1. HfZn3Al3 (R-3m): r2SCAN+SOC DOS within ~0.4 eV of EF 0.315 states/eV per atom
2. tetragonal La₂CuMn₃Ge₄ (P-4m2), neutral La antisite on the Mn site (site 1 of 3), calculated in a cell of 30 atoms: DFT-PBEsol DOS within ~0.4 eV of EF 0.655 states/eV per atom, electron spin polarization in an energy window around EF -16.12 %, net spin magnetisation per cell 20.41 Bohr magnetons, maximum spin magnetic moment on a single atom 3.063 Bohr magnetons
3. tetragonal LaTiPO (P4/nmm), substitutional Se on the P site, 1 of 8 replaced: r2SCAN+SOC DOS within ~0.4 eV of EF 0.459 states/eV per atom
4. Mg3Sc5MnSi6 (C2/m), far pair: DFT-HSE06 DOS within ~0.4 eV of EF 0.298 states/eV per atom, electron spin polarization in an energy window around EF 9.91 %, net spin magnetisation per cell 8.001 Bohr magnetons, maximum spin magnetic moment on a single atom 4.325 Bohr magnetons